Nb₂B₃ (space group #63) was studied in optPBE-vdW (remark: doubtful: it includes the strain energy of another functional's geometry), where its formation energy equals -0.74 eV/atom. A free-standing 2D crystal of Ca₂In₂S₅ (two layers, parallel, S over S) was studied in r2SCAN+D3(BJ), where its binding energy of the two layers equals 0.148 J/m². GeO₂ (space group #141) was studied in GW (G₀W₀@PBE), where its calculated band gap equals 4.56 eV. Experiment gives GeO2 (rutile, P42/mnm) an optical gap of 5.35 eV (direct-allowed transition). NbVCr₄ (space group #51) (2 + 2 superlattice) was studied in DFT (PBEsol), where its formation energy equals 0.02 eV/atom. YScTi₄Co₂ (space group #6) (1 + 1 superlattice) was studied in optB88-vdW, where its density of states within about 0.4 eV of the Fermi level equals 1.278 states/eV per atom. Within DFT (PBEsol), Rh₄Co₂Al₃Pt₃ (space group #65) (1 + 1 superlattice) is found to have a mean distance from Pt to its 8 nearest neighbours of 2.709 Å. Within rev-vdW-DF2, Al₂SeSCl₂ (space group #6) is found to have a formation energy of -1.33 eV/atom. RbInAsH (space group #186) was studied in MS0 (remark: doubtful: it includes the strain energy of another functional's geometry), where its formation energy equals -0.40 eV/atom.